DFT results

ZrWCo4 (F-43m)
functional: DFT (r2SCAN)
volumetric mass density: 10.75 g/cm^3
formation energy ΔE_cp relative to the most competing phases: 162 meV atom⁻¹
energy of cohesion: 5.42 eV atom⁻¹
density of states at the Fermi energy: 0.60 per eV per atom

ordered Ba0.5Ca3.5CdO5 (#166)
functional: hybrid DFT (HSE06)
formation energy per atom: -2.5 eV atom⁻¹

CeHfO4 (I41/a), (101) surface
functional: DFT (r2SCAN)
surface energy per unit area: 1.2 J m⁻²

Al3Zr5C(11-20) surface (#193)
functional: DFT (r2SCAN)
surface energy per unit area: 1.9 J m⁻²

HfSn2 (Fddd)
functional: DFT (r2SCAN)
total magnetic moment per atom: 0.0 μ_B/atom

TaZr3Hf2C3N3(31-1) surface (#10)
functional: DFT (PBEsol)
surface energy per unit area: 1.8 J m⁻²

NbBi2O5Cl (#2)
functional: r²SCAN+D4
shear modulus G: 42 GPa
modulus of elasticity in tension: 104 GPa

AlAuPt2 (#123)
functional: DFT (r2SCAN)
volume per atom: 15 Å3/atom